Within r2SCAN+rVV10 shifted to the HSE06 gap, C6H4N2O2S (space group P21/c) is found to have a n(589 nm) at 21° from c of 1.54, a RI at 589 nm (vibration direction 32° from a) of 1.95 and a refractive index along the b axis at 589 nm of 2.31.
Cs3Ag2PdCl9 (space group P-3m1, No. 164) was studied in r2SCAN+rVV10, where its average net Bader charge per Cs atom equals 0.87 e, its average net Bader charge per Ag atom equals 0.77 e, its average net Bader charge per Pd atom equals 0.90 e and its average net Bader charge per Cl atom equals -0.56 e.
Within r²SCAN, Mg3Zn3Ga (space group C2/m) is found to have a g(EF) of 0.29 per eV per atom.
Ru2MnSi (space group P4/mmm, No. 123) was studied in r²SCAN, where its average volume of ruthenium atoms by Bader partitioning equals 15.5 Å^3, its average volume of manganese atoms by Bader partitioning equals 9.2 Å^3 and its average volume of silicon atoms by Bader partitioning equals 10.6 Å^3.
AcAuAsH (space group P3m1, No. 156) was studied in r²SCAN, where its barycentre of the filled part of the As 4s band referenced to the valence band edge Ev equals -11.25 eV, its number of 4p electrons per arsenic atom in filled states equals 3.8, its barycentre of the filled part of the As 4p band referenced to the valence band edge Ev equals -3.13 eV, its number of 1s electrons per hydrogen atom in filled states equals 1.1 and its barycentre of the filled part of the H 1s band referenced to the valence band edge Ev equals -5.12 eV.
Al4TiO8 (space group C2/m) was studied in r²SCAN, where its B/G ratio equals 1.79, its longitudinal speed of sound equals 9.55 km/s, its sound velocity vT (shear mode) equals 5.40 km/s, its vm equals 6.01 km/s, its Debye temperature equals 826 K and its minimum lattice thermal conductivity equals 2.4 W/m-K.
Within r²SCAN, Mg2(BO3)F (space group Pnma, No. 62) is found to have a calculated direct gap Eg^dir of 5.44 eV.
GeBr3Cl (space group Pmn2_1, No. 31) was studied in r2SCAN+rVV10, where its ΔEf equals -0.8 eV atom⁻¹.